| Crystal | Symmetry | Functional | Magnetization M [μ_B/atom] |
|---|---|---|---|
| Cu2MgPtO4 | Cmmm | r2SCAN+U | 0.00 |
| In10Tl2Ge3Te19 | #5 | r2SCAN+rVV10 | 0.00 |
| CuBa | #194 | r2SCAN+rVV10 | 0.00 |
| LuTaP2 | P63/mmc | r2SCAN | 0.00 |